DFT results

## NiCu3Al4 (space group P4/mmm)
DFT (PBEsol) results
calculated band gap: 0.0 eV

## NbRhPb (space group F-43m), cell parameters taken from NbRhSn
hybrid DFT (HSE06) results
calculated band gap: 1.5 eV

## Mg2La3In (space group Cmmm)
SG4 results
calculated band gap: 0.0 eV

## In3Al2As3Sb2 (space group R3m), +1.5% isotropic strain within the (10-10) plane
r²SCAN-L results
calculated band gap: 0.0 eV